Formula & Space group & System & Functional & Remark & Result \\
\hline
Mg$_3$Zr$_9$C$_2$N$_{10}$ & P-3m1 & wavelength: 555, thickness: 200 & PBEsol, for the best-conducting or the mean polarisation & above a zero of ε1 at 1.88 eV that is too damped to count & energy of the lowest plasmon for the best-conducting or the mean polarisation 19.11 eV \\
Tm$_5$Pb$_2$Ge$_2$(021) surface & Cmce & - & r2SCAN meta-GGA & - & surface energy 1.17 J/m² \\
Li5BaYCdBi2Sb2 & P3m1 & temperature: 600, bands: hse06, carriers: electrons, doping: 19 & phonons at Γ and the response to a field (r²SCAN) & - & static permittivity, as AMSET was given it 25.8; polar phonon's effective energy 21 meV \\
Sc$_3$Si$_5$ & P-62m & - & r2SCAN meta-GGA & - & volume 16.7 Å³ per atom \\